Computed values

Fm-3m SrS(100) on P63mc CdSe(10-10) | r2SCAN+rVV10 | separation work 0.46 J m⁻² | shortest nearest-neighbor distance across the interface 2.64 Å | interfacial dipole -1.86 eV
In0.75Ga0.25As0.3125P0.6875/InP heterostructure, (001) orientation, at the in-plane lattice constant of InP | HSE06+SOC | conduction-band offset (second layer minus the first layer) 0.099 eV | valence-band offset (first layer minus the second layer) 0.194 eV | calculated band gap E_g of the first layer 1.091 eV | calculated band gap E_g of the second layer 1.384 eV
Im-3m Nb(100) covered by Pm-3m TiTc(100) | r2SCAN+rVV10 | separation work 5.28 J m⁻² | shortest nearest-neighbor distance across the interface 2.31 Å | work function difference (film minus the substrate) 0.56 eV
TaPt3 on c-BN(110) | r2SCAN with HSE06 band edges (remark: this method failed its lab check) | φ_Bn 2.88 eV | φ_Bp 2.90 eV